Simulation summary

We ran r2SCAN on Cd$_{2}$ZnSe$_{3}$ in #36 and found that its crystallographic density D$_{x}$ is 5.48 g/cm^3, its decomposition energy (negative if stable) is 4 meV atom⁻¹ and its cohesive energy per atom is 2.66 eV per atom.
When KInS$_{2}$ in #194 is calculated with r2SCAN+rVV10, the crystallographic density D$_{x}$ is 3.83 g/cm^3, the decomposition energy (negative if stable) is 14 meV atom⁻¹ and the cohesive energy per atom is 3.57 eV per atom.
We ran r2SCAN on BaAg8Al4 in I4/mmm and found that its crystallographic density D$_{x}$ is 7.53 g/cm^3, its decomposition energy (negative if stable) is 33 meV atom⁻¹, its cohesive energy per atom is 3.17 eV per atom and its DOS(E$_{F}$) is 0.33 per eV per atom.
We ran r2SCAN on Ba$_{2}$Sn in #62 and found that its crystallographic density D$_{x}$ is 4.90 g/cm^3, its decomposition energy (negative if stable) is -64 meV atom⁻¹ and its cohesive energy per atom is 3.21 eV per atom.
We ran r2SCAN on K$_{2}$Ag$_{5}$In$_{4}$ in #69 and found that its crystallographic density D$_{x}$ is 6.36 g/cm^3, its decomposition energy (negative if stable) is 47 meV atom⁻¹, its cohesive energy per atom is 2.43 eV per atom and its DOS(E$_{F}$) is 0.36 per eV per atom.
We ran r2SCAN on NbAs$_{3}$O$_{8}$ in #7 and found that its crystallographic density D$_{x}$ is 5.07 g/cm^3, its decomposition energy (negative if stable) is 85 meV atom⁻¹ and its cohesive energy per atom is 4.79 eV per atom.
Measurements on CaSO4 (P6222) find a density of 2.61 g/cm³ (soluble anhydrite, 298 K). Measurements on CaSO4 (Cmcm) find a cohesive energy of 2887.8 kJ/mol (298 K, standard enthalpy of atomisation). When CaSO$_{4}$ (calcium sulphate) in #180 is calculated with r2SCAN, the crystallographic density D$_{x}$ is 2.56 g/cm^3, the decomposition energy (negative if stable) is 13 meV atom⁻¹ and the cohesive energy per atom is 5.09 eV per atom.
We ran r2SCAN+rVV10 on Al2TeSe in R3m and found that its crystallographic density D$_{x}$ is 3.85 g/cm^3, its decomposition energy (negative if stable) is 50 meV atom⁻¹ and its cohesive energy per atom is 3.77 eV per atom.
When MgHgSeS in #156 is calculated with r2SCAN, the crystallographic density D$_{x}$ is 5.36 g/cm^3, the decomposition energy (negative if stable) is 77 meV atom⁻¹ and the cohesive energy per atom is 2.81 eV per atom.
When BaCdF4 in Cmc21 is calculated with r2SCAN+rVV10, the crystallographic density D$_{x}$ is 5.44 g/cm^3, the decomposition energy (negative if stable) is 39 meV atom⁻¹ and the cohesive energy per atom is 4.49 eV per atom.
When Li$_{7}$TaO$_{6}$ in #1 is calculated with r2SCAN, the crystallographic density D$_{x}$ is 4.32 g/cm^3, the decomposition energy (negative if stable) is 15 meV atom⁻¹ and the cohesive energy per atom is 4.96 eV per atom.
We ran r2SCAN on La$_{4}$Pt$_{3}$Ag in #25 and found that its crystallographic density D$_{x}$ is 9.94 g/cm^3, its decomposition energy (negative if stable) is 16 meV atom⁻¹, its cohesive energy per atom is 5.47 eV per atom and its DOS(E$_{F}$) is 0.80 per eV per atom.
When SrCr$_{3}$(P$_{2}$O$_{7}$)$_{2}$ in #14 is calculated with r2SCAN+U, the crystallographic density D$_{x}$ is 3.60 g/cm^3 and the decomposition energy (negative if stable) is 42 meV atom⁻¹.
In the lab, SrSc2O4 (Pnma) shows a density of 4.59 g/cm³. When SrSc2O4 in Cmcm is calculated with r2SCAN, the crystallographic density D$_{x}$ is 4.56 g/cm^3, the decomposition energy (negative if stable) is 32 meV atom⁻¹ and the cohesive energy per atom is 6.65 eV per atom.
We ran r2SCAN+rVV10 on CuAu-ordered InGaP2 in P-4m2 and found that its crystallographic density D$_{x}$ is 4.51 g/cm^3, its decomposition energy (negative if stable) is 28 meV atom⁻¹ and its cohesive energy per atom is 3.60 eV per atom.
When Tb6DyTe8 in Fm-3m is calculated with r2SCAN+rVV10, the crystallographic density D$_{x}$ is 7.73 g/cm^3, the decomposition energy (negative if stable) is 10 meV atom⁻¹ and the DOS(E$_{F}$) is 0.38 per eV per atom.